Calculated properties

Within HSE06 on r2SCAN geometries, an O atom (bonded to 1 In, 1 Ga and 1 Zn at 1.87 to 2.14 Å) in amorphous InGaZnO_x (In/Ga/Zn molar ratio 2/3/1) (defect-free, melt-quenched sample 8) (remark: such values missed their lab check; a learned potential made the glass) is found to have a ¹⁷O quadrupolar coupling constant C_Q of 3.34 MHz. Within r2SCAN+rVV10 on rev-vdW-DF2 geometries, an ordered monolayer of the carboxylic acid C7H5F9O2 (R-COOH → RCOO* + ½ H2, R = 1H,1H,2H,2H-perfluorohexyl) on clean TiN(100) surface (3.2 molecules/nm², 2 per cell) (remark: this kind of calculation missed its lab check; such changes were mostly too negative) is found to have a work function shift relative to the uncoated surface of 1.26 eV. An N atom (bonded to 2 C and Si, and to Mo of the surface) of intact adsorbed SiH3(NEt2) on clean Mo(110) surface (adsorbed at a surface density of 0.89 × 10¹⁴ per cm²) was studied in RPBE ΔSCF on r2SCAN+rVV10 geometries (remark: its lab check passed, but had no case like this; at best metastable, as a reacted form is lower), where its N 1s binding energy (referenced to the Fermi level, calibrated to one measured line) equals 398.71 eV. Within r2SCAN+rVV10, (Al, Mo)-codoped t-HfO2 (P42/nmc) with dopants on 12.5% and 6.25% of cation sites, respectively (stress-free, Hf26Al4Mo2O64 SQS supercell, one configuration) (remark: the tetragonal cell is distorted, and is tetragonal only on average) is found to have a density of 9.479 g cm⁻³ and an effective polar-mode frequency of 261 cm^-1. The band of the O-H stretch of OH bonded to Hf (the highest in wavenumber of 3 such; one mode per cell) at the reacting site before the step Hf-O-H* + Hf(NMe2)4 → Hf-O-Hf(NMe2)3* + HNMe2 (earlier: HfCl4 binds at O-H and loses Cl as HCl, then H2O replaces the grafted group's Cl with OH, releasing HCl (three times)) on α-cristobalite SiO2(101) with 4.9 single silanols per nm² (1.6 nm² cell) was studied in DFT (PBEsol) (remark: not checked against measurements), where its out-of-plane IR intensity per cell equals 110 km/mol. Within rev-vdW-DF2//r2SCAN+rVV10, the ligand transfer Cl* + Sn(acac)2 → acac* + SnCl(acac), which hands acac to a top Cu atom (originally bonded to 4 Cl) on (001) surface of CuCl2 (1.67 nm² surface cell) (remark: not checked against measurements; a lower magnetic state may exist; its electronic state is in doubt) is found to have an energy of the separated products relative to the separated reactants, in the most stable surface configuration found of 0.57 eV. An O atom (bonded to 2 In and 1 Ga; 3.48 Å from the defect) at interstitial H (charge -1; as H on metal; nearest metals Zn at 1.6 Å, Zn at 1.8 Å, Zn at 2.9 Å, In at 3.3 Å and Ga at 3.5 Å) in amorphous InGaZnO_x (In/Ga/Zn molar ratio 1/2/1) was studied in r2SCAN meta-GGA (remark: such values missed their lab check; a learned potential made the glass; usually not the lowest form at this charge; includes a lasting rearrangement of the glass), where its ¹⁷O quadrupolar coupling constant C_Q equals 5.37 MHz and its quadrupolar asymmetry equals 0.28. The etch step SOCl2(g) → Cl (on 1 Ga) + SOCl (on 1 P) (SOCl2 breaking its S-Cl bond) on clean GaP(110) (1.25 nm² surface cell) was studied in r2SCAN+rVV10, where its Bader atomic charge of the reacting gallium atom in the transition-state structure equals 0.96 e, its Bader atomic charge of the reacting phosphorus atom in the transition-state structure equals -0.80 e, its Bader atomic charge of the reacting sulfur atom in the transition-state structure equals 1.62 e and its Bader atomic charge of the reacting chlorine atom in the transition-state structure equals -0.41 e.